Simulation summary

GW (G0W0@PBE) run on YSc2InN4 (yttrium scandium indium nitride) (space group #10) finished: computed band gap = 1.5 eV